| crystal | system | theory | remark | net growth per cycle (GPC) of Rh at 100 °C [atoms/nm²] | net growth per cycle (GPC) of Si at 100 °C [atoms/nm²] |
|---|---|---|---|---|---|
| thermal atomic layer deposition of RhSi from [RhCl(CO)2]2 and then Si2H6 on the silicon-terminated RhSi(011) surface (MnP structure, b < a < c) | doses: 10 Pa for 2 s then 100 Pa for 10 s, with 5 s purges | a mean-field microkinetic model on r²SCAN+rVV10//rev-vdW-DF2 (worse than guessing on published processes) | this model missed its lab check; growth from the precursor alone may be false; the model has no sink for the precursor's carbon, so any that stays limits growth; some by-products' volatility is assumed; saturation is unsure, as dense layers rebuild the surface; no growth of RhSi, with solid SiC favoured; that may be false, as this functional puts deposition too far uphill | 0.00 | 0.00 |